DFT results

Within PBEsol on r2SCAN geometries, interstitial Rh in amorphous Si3N4 (charge: 0, configurational average over supercells) (remark: not checked against measurements; a learned potential made the glass; the guest binds to a flaw of the glass in some cells; a lower path may be missing) is found to have a barrier to migrate 10 Å from its lowest site of 2.75 eV. an extra K atom in hydrogenated amorphous silicon nitride (SiN:H) with 20% H (charge +1, mean over cells) was studied in r2SCAN+rVV10 on r2SCAN geometries (remark: not checked against measurements; the glass is a bond-switching model; the guest binds to a flaw of the glass in some cells), where its barrier to migrate 10 Å from its lowest site equals 2.03 eV. Within PBEsol on r2SCAN geometries, interstitial V in amorphous SiO2 (charge: +1, configurational average over supercells) (remark: the same calculation in r2SCAN missed its lab check; a learned potential made the glass) is found to have a barrier to migrate 10 Å from its lowest site of 0.92 eV. interstitial Na in amorphous In2O3 (charge: +1, configurational average over supercells) was studied in HSE06 on r2SCAN geometries (remark: not checked against measurements; a learned potential made the glass), where its barrier to migrate 10 Å from its lowest site equals 2.10 eV. Within HSE06 on r2SCAN geometries, an extra In atom in amorphous Si3N4 (charge +1, mean over cells) (remark: not checked against measurements; a learned potential made the glass; the guest binds to a flaw of the glass in some cells; a lower path may be missing) is found to have a barrier to migrate 10 Å from its lowest site of 5.38 eV. Within r2SCAN+rVV10 on r2SCAN geometries, an extra Li atom in fluorosilicate glass (SiOF) with 7% F (charge: +1, configurational average over supercells) (remark: not checked against measurements; the glass is a bond-switching model) is found to have a barrier to migrate 10 Å from its lowest site of 0.67 eV. Within DFT (r2SCAN), interstitial Li in amorphous SnO2 (charge: +1, configurational average over supercells) (remark: not checked against measurements; a learned potential made the glass; may be too low, as a lower state was found) is found to have a barrier to migrate 10 Å from its lowest site of 1.80 eV. Within DFT (r2SCAN), interstitial In in amorphous InGaZnO4 (charge: +3, configurational average over supercells) (remark: not checked against measurements; a learned potential made the glass; a lower path may be missing) is found to have a barrier to migrate 10 Å from its lowest site of 2.89 eV. Na dissolved interstitially in a-SiCN:H with 21% H (charge: +1, configurational average over supercells) was studied in HSE06 on r2SCAN geometries (remark: not checked against measurements; the glass is a bond-switching model; the guest binds to a flaw of the glass in some cells), where its barrier to migrate 10 Å from its lowest site equals 1.69 eV. Within DFT (r2SCAN), interstitial Al in amorphous HfO2 (charge: +3, configurational average over supercells) (remark: not checked against measurements; a learned potential made the glass; may be too low, as a lower state was found; a lower path may be missing) is found to have a barrier to migrate 10 Å from its lowest site of 3.75 eV. an extra Mo atom in amorphous Zn2SiO4 (charge +3, mean over cells) was studied in HSE06 on r2SCAN geometries (remark: not checked against measurements; a learned potential made the glass; a saddle is unconfirmed), where its barrier to migrate 10 Å from its lowest site equals 4.27 eV. Within r2SCAN+rVV10 on r2SCAN geometries, an extra Co atom in fluorosilicate glass (SiOF) with 7% F (charge: 0, configurational average over supercells) (remark: not checked against measurements; the glass is a bond-switching model) is found to have a barrier to migrate 10 Å from its lowest site of 1.08 eV.